Formula	Case	Method	Remark	Result
amorphous SiO$_2$ film surface with an areal OH density of 4.1/nm²	reaction C4H11O2Si* + H2O → C4H12O3Si + H* at a full inhibitor layer of butyltrihydroxysilane (bound by Si(nBu)(OH)3 + H* → SiC4H11O2* + H2O; 2.8 per nm²), 1.45 nm² cell, gas at 10 Pa	transition-state theory on r2SCAN+rVV10	this method missed its lab check on layers' densities and losses; one patch of a glass that a learned potential made; the slab has a lower form	Arrhenius activation energy of the reaction from the adsorbed state (250 °C) 1.64 eV; log10 of the prefactor of the reaction from the adsorbed state in s⁻¹ (250 °C) 11.4; log10 of the rate constant of the reaction from the adsorbed state in s⁻¹ (250 °C) -4.4; log10 of the reverse rate constant in s⁻¹ (250 °C) 1.5; Arrhenius activation energy of desorption of the gaseous product (250 °C) 1.18 eV; log10 of the prefactor of desorption of the gaseous product in s⁻¹ (250 °C) 19.9
hydroxylated m-HfO$_2$($\bar{1}$11) (2.3 terminal OH/nm², 2.3 bridging OH/nm²)	reaction O-[C3H9Si]* + HfCl4 → O-HfCl3* + [C3H9Si]Cl at a full inhibitor layer of (dimethylamino)trimethylsilane (bound by SiMe3(NMe2) + H* → SiC3H9* + C2H7N; 3.1 per nm²), 1.31 nm² cell, gas at 10 Pa	transition-state theory on r2SCAN+rVV10	not checked against measurements; a higher saddle may lie on the way; with estimated vibrations	Arrhenius activation energy of the reaction from the adsorbed state (250 °C) 2.38 eV; log10 of the prefactor of the reaction from the adsorbed state in s⁻¹ (250 °C) 11.2; log10 of the rate constant of the reaction from the adsorbed state in s⁻¹ (250 °C) -11.8; log10 of the reaction probability per collision (250 °C) -26.0
clean tungsten (110) surface	reaction Mo(cht)(CO)3 → Mo(cht)(CO)2* + CO* (Mo(cht)(CO)3 = tricarbonyl(cycloheptatriene)molybdenum) at a full inhibitor layer of butanal (bound by butanal → C4H7O* + ½ H2; 4.0 per nm²), less one molecule per cell,, 1.48 nm² cell, gas at 10 Pa	transition-state theory on rev-vdW-DF2//r2SCAN+rVV10	not checked against measurements; a higher saddle may lie on the way; from a constrained structure, not a true saddle; the inhibitors move aside, over an unknown barrier; with estimated vibrations	Arrhenius activation energy of the reaction from the adsorbed state (250 °C) 0.73 eV; log10 of the rate constant of the reaction from the adsorbed state in s⁻¹ (250 °C) 6.4; log10 of the forward rate per site in s⁻¹, ignoring the reverse reaction (250 °C) 4.1
TiN(111), with a full layer of O in the places of the next N, and H on one O in three	reaction O-H* + HfCl4 → O-HfCl3* + HCl at a full inhibitor layer of 3-hexyne (bound by hexyne + H* → C6H11*; 3.1 per nm²), less one molecule per cell,, 1.62 nm² cell, gas at 10 Pa	transition-state theory on optB88-vdW//r2SCAN+rVV10	not checked against measurements; the top may be a constrained point on the way into the layer; with estimated vibrations	Arrhenius activation energy of the reaction from the adsorbed state (250 °C) 0.51 eV; log10 of the rate constant of the reaction from the adsorbed state in s⁻¹ (250 °C) 6.0; log10 of the reverse rate constant in s⁻¹ (250 °C) 3.8; log10 of the reaction probability per collision (250 °C) -4.9